compound, space group, case, theory, result
WMoS4, -, "sheet, -2% uniaxial strain in its plane, at right angles to a shortest lattice vector", MACE-MPA-0 (machine-learned potential), strain energy per atom 5.590 meV/atom; uniaxial stress (tension positive) -3.046 N/m
SrAl2TiO6, P4/mmm, on the lattice of SrAl2ZrO6, PBE+U, electron effective mass 1.00 m₀